DFT results

Crystal & Space group & Case & Functional & Remark & Result \\
\hline
ordered AlP$_{0.8}$As$_{0.2}$ (010) & Cm & 5.8 Å thick & r2SCAN+D4 & - & conduction band minimum below the vacuum level 5.06 eV \\
Ca$_4$AuAg$_2$ & R$\bar{3}$m & Cu at the Ag position ($\mathrm{Cu_{Ag}}$), 1-in-8 replacement & r²SCAN & - & length of lattice vector a 5.150 angstrom; unit-cell parameter c 25.24 angstrom; ⟨d$_{NN}$⟩ (dopant site, 8-fold coordination) 3.099 angstrom; atomic volume change ΔΩ/Ω$_0$ -0.921 % \\
FeRhAl2 & P4/mmm & - & PBEsol & - & density of states within about 0.2 eV of the Fermi energy 0.666 states/eV per atom; average Fermi velocity 3.243 10⁵ m/s; spin polarization ratio near the Fermi energy -52.51 %; G$_{Hill}$ 119.0 GPa; E$_{VRH}$ 298.7 GPa; elastic constant C$_{11}$ 328.1 GPa \\
MgSnSi2O6 & - & neutral Mg-on-Si antisite in a sheet, 30-atom cell, from the pure elements & r²SCAN & doubtful: two programs disagree under PBEsol & defect formation enthalpy ΔH$_f$ 5.22 eV \\
Mg$_2$Zn$_3$Se$_2$Te$_3$ & R3m & - & PBEsol & - & directionally averaged hole effective mass (harmonic mean) 0.278 m_e \\
SrTeO$_3$ & P2$_1$/c & Ga at the Te position ($\mathrm{Ga_{Te}}$), 1-in-8 replacement & r²SCAN & - & substitution energy E$_{sub}$ 0.63 eV \\
Zr$_3$CoNi$_2$Al$_3$ & - & (10$\bar{1}$0)-oriented slab, slab thickness of about 12 Å, indexed in the ordered cell, Ni atoms nearest the surface replaced with Pd & r²SCAN & - & density of states within about 0.2 eV of the Fermi energy 0.717 states/eV per atom \\
AgBS2 & R3c & Sb substituting for S (4-fold site), 1 in 12 & PET-MAD-S 1.6 (machine-learned potential) & - & substitution energy E$_{sub}$ 2.38 eV \\